Within RPBE + defect scattering theory, Mn on W's site in W (Im-3m) (remark: spin-orbit coupling would change it; it's magnetic in only some functionals) is found to have a dρ_0/dc (c → 0) of 4.02 μΩ cm per at.%.
Within r²SCAN+rVV10, H2O adsorbed on Co(0001) precovered with 1 ML H in fcc hollows (associative (non-dissociative) adsorption at 1.19 nm⁻²) (remark: not checked against measurements) is found to have a ΔE_ads (negative means binding) of -0.16 eV.
Within ωB97X-D3(BJ), gaseous Hf(MeCp)(NMe2)⁻ (doublet, anion of: (dimethylamido)(methylcyclopentadienyl)hafnium) is found to have a ZPE correction of 5.193 eV.
Within CCSD(T)//ωB97X-D3(BJ), dissociative electron attachment to gas-phase ScF2 yielding ScF⁻ + F (remark: not checked against measurements) is found to have a thermochemical threshold at 0 K of 5.68 eV.
CHCCHCHC(ads) on nitrogen-terminated ε-TaN(10-11) was studied in rev-vdW-DF2 (remark: this method missed its lab check), where its formation energy ΔEf with respect to gaseous CH4 and H2 equals 4.80 eV.
4-atom Rh nucleus on a substrate-free MoS2 monolayer with one S vacancy for every 16 top S sites (lowest-energy geometry found, no chemical reaction with the support) was studied in HSE06+D3(BJ)//r²SCAN+rVV10 (remark: the same calculation in r2SCAN+rVV10 missed its lab check; each separated part has a vacancy of its own; rests on an intact structure that is metastable against reacting with the surface), where its energy per atom to break the cluster up completely into isolated adatoms on the surface equals -0.90 eV and its energy cost of dividing into two surface-bound clusters with 2 and 2 atoms equals -0.24 eV.
Within r²SCAN, an O vacancy with added F near the interface of amorphous SiO2 on amorphous InGaZnO4 (0.7 Å into the amorphous InGaZnO4 from interface 2) (remark: one site in one model; shallow levels aren't counted) is found to have an only stable charge state within the gap of amorphous InGaZnO4 of 1 e.
Within B3LYP-D4/C-PCM, the second transition state in the aqueous cleavage of the Si-N bond of SiF2-NH in the ring SiF2NH(SiH2NH)2 (a cluster model of silicon nitride) by water (3 further explicit waters, in pure water, associative path; at this point: H transfer) is found to have a distance between the central Si and the leaving N of 1.761 Å and an imaginary frequency magnitude of 521 cm⁻¹.
Within rev-vdW-DF2, an overlayer of NO species on the NiSi(010) slab terminated by both Ni and Si atoms (bulk axes b < a < c) (cell cross-section 1.16 nm^2) is found to have a Φ at 0.9 adsorbates per nm² of 5.23 eV, a mean net charge per adsorbate from Bader analysis, coverage 0.9 per nm² of -1.86 e, a Φ at 3.5 adsorbates per nm² of 5.72 eV, a mean net charge per adsorbate from Bader analysis, coverage 3.5 per nm² of -1.85 e, a Φ at 4.3 adsorbates per nm² of 5.90 eV and a mean net charge per adsorbate from Bader analysis, coverage 4.3 per nm² of -1.89 e.
C2 adsorbed on Ru(10-15) was studied in RPBE//rev-vdW-DF2 (remark: the same calculation in rev-vdW-DF2 missed its lab check), where its formation energy ΔEf with respect to gaseous CH4 and H2 equals 2.64 eV.
Within r²SCAN, a Zn atom (bonded to 5 O; 3.92 Å from the defect) at an O vacancy holding one H (charge +1; as H on metal; the missing O was bonded to 2 In and 2 Zn; nearest metals In at 1.9 Å, Zn at 2.5 Å, In at 2.6 Å, Zn at 3.0 Å and Zn at 3.4 Å) in amorphous In-Ga-Zn oxide (In:Ga:Zn = 1:1:2) (remark: such values missed their lab check; a learned potential made the glass) is found to have a ⁶⁷Zn quadrupole coupling constant (C_Q) of -15.8 MHz and an EFG tensor asymmetry of 0.80.
Within ωB97M-V//PBE0-D3(BJ), the gas-phase reaction IrCp(C4H6) → Ir(C4H6) + Cp (C4H6: butadiene) (remark: not checked against measurements) is found to have a bond dissociation enthalpy, ΔH_298 of 532.9 kJ mol⁻¹, a ΔrG (298 K, 1 bar) of 467 kJ mol⁻¹, a ΔrG (500 K, 1 bar) of 422 kJ mol⁻¹ and a ΔrG (700 K, 1 bar) of 377 kJ mol⁻¹.